[r2SCAN+rVV10] Nb2Cu2Si2Sb [Pmmn], no spin: density = 7.42 g/cm³, cohesive energy = 5.17 eV/atom, states at Fermi level = 0.297 per eV per atom
[r2SCAN] WMn3Al4Si4 [C2/m]: density = 6.22 g/cm³, energy above competing phases = 57 meV/atom, cohesive energy = 4.47 eV/atom, states at Fermi level = 0.21 per eV per atom
[r2SCAN+rVV10] NbCo₃P₂ [P2₁/m, monoclinic]: density = 7.94 g/cm³, energy above competing phases = 56 meV/atom, cohesive energy = 5.45 eV/atom, states at Fermi level = 0.42 per eV per atom
[r2SCAN] MoCrB₄ [R3m, rhombohedral]: density = 6.27 g/cm³, energy above competing phases = 16 meV/atom, cohesive energy = 6.03 eV/atom, states at Fermi level = 0.35 per eV per atom
[r2SCAN+rVV10] HgInSb₂ [R-3m, rhombohedral]: density = 8.61 g/cm³, energy above competing phases = 162 meV/atom, cohesive energy = 2.18 eV/atom, states at Fermi level = 0.56 per eV per atom
[r2SCAN] Ni3Pd6Te [C2/m]: density = 10.83 g/cm³, energy above competing phases = 72 meV/atom, cohesive energy = 4.14 eV/atom, states at Fermi level = 0.71 per eV per atom
[r2SCAN+rVV10] La₂BiS₅ [P-1, triclinic]: density = 5.40 g/cm³, energy above competing phases = 36 meV/atom, cohesive energy = 5.02 eV/atom
[r2SCAN] Ag3ScGeO5 [Cc]: density = 6.63 g/cm³, energy above competing phases = 31 meV/atom, cohesive energy = 4.64 eV/atom
[r2SCAN] zincblende GeSi, spin-paired calculation: density = 3.92 g/cm³, cohesive energy = 4.26 eV/atom
[r2SCAN] YCoZn₄ [P-6m2, hexagonal]: density = 7.11 g/cm³, energy above competing phases = 49 meV/atom, cohesive energy = 2.71 eV/atom, states at Fermi level = 0.38 per eV per atom
[r2SCAN] ScGeBO5 [P-1]: density = 4.74 g/cm³, energy above competing phases = 50 meV/atom, cohesive energy = 6.22 eV/atom
[r2SCAN] ThC [P-62m, hexagonal]: density = 10.94 g/cm³, energy above competing phases = 334 meV/atom, cohesive energy = 6.86 eV/atom, states at Fermi level = 0.49 per eV per atom; vs observed: ThC (Fm-3m): cohesive energy 1435 kJ/mol (heats of formation); ThC (NaCl type, Fm-3m): density 10.67 g/cm³ (X-ray density)
[r2SCAN] TaReOsAl [F-43m, cubic]: density = 16.12 g/cm³, energy above competing phases = 105 meV/atom, cohesive energy = 7.25 eV/atom, states at Fermi level = 0.57 per eV per atom
[r2SCAN] CsTe₃I [P2₁, monoclinic]: density = 4.63 g/cm³, energy above competing phases = 13 meV/atom, cohesive energy = 2.45 eV/atom
[r2SCAN+rVV10] Al₃CO₂ [R-3m, rhombohedral]: density = 3.42 g/cm³, energy above competing phases = 314 meV/atom, cohesive energy = 5.75 eV/atom, states at Fermi level = 0.18 per eV per atom
[r2SCAN] Ca₃Pd₂Zn₉ [Immm, orthorhombic]: density = 6.09 g/cm³, energy above competing phases = 20 meV/atom, cohesive energy = 2.38 eV/atom, states at Fermi level = 0.40 per eV per atom
[r2SCAN] NaAuHfO3 [P21/c]: density = 8.82 g/cm³, energy above competing phases = 98 meV/atom, cohesive energy = 5.55 eV/atom
[r2SCAN+rVV10] SrGa2BiAs [Pm]: density = 6.50 g/cm³, energy above competing phases = 37 meV/atom, cohesive energy = 3.31 eV/atom, states at Fermi level = 0.05 per eV per atom
[r2SCAN+rVV10] CdSn₂As₂ [C2, monoclinic]: density = 5.66 g/cm³, energy above competing phases = 12 meV/atom, cohesive energy = 3.01 eV/atom, states at Fermi level = 0.00 per eV per atom
[r2SCAN+U] MnFeIn2O6 [P-6m2]: density = 6.18 g/cm³, energy above competing phases = 11 meV/atom
[r2SCAN] Co₁₂Rh₃Pt [Im-3m, cubic]: density = 10.50 g/cm³, energy above competing phases = 23 meV/atom, cohesive energy = 4.94 eV/atom, states at Fermi level = 0.75 per eV per atom
[r2SCAN] SrBS₃ [C2/c, monoclinic], spin-paired calculation: density = 2.61 g/cm³, cohesive energy = 4.59 eV/atom
[r2SCAN] NbMnAuSnSi [Pmc2₁, orthorhombic]: density = 9.35 g/cm³, energy above competing phases = 139 meV/atom, cohesive energy = 4.48 eV/atom, states at Fermi level = 0.42 per eV per atom
[r2SCAN+rVV10] Mo₂Te₃ [P2₁/m, monoclinic]: density = 8.22 g/cm³, energy above competing phases = 182 meV/atom, cohesive energy = 4.02 eV/atom, states at Fermi level = 0.30 per eV per atom